Simulation summary

monoclinic TaOBr2I (space group C2/m) was studied in r2SCAN+D3(BJ) (remark: doubtful), where its conduction-band effective mass equals 2.77 m0.

Within HSE06+D3, C4Cl3CoO4Si (space group R3) (remark: doubtful) is found to have a conduction-band effective mass of 7.69 m0.

Within GGA-PBEsol, InAl3As2P2 (space group P3m1) (-0.5% uniaxial strain along [11-20]) (remark: doubtful) is found to have a conduction-band effective mass of 0.36 m0.

rhombohedral carbon dioxide (space group R-3c) (at 1 GPa) was studied in rVV10, where its conduction-band effective mass equals 0.71 m0.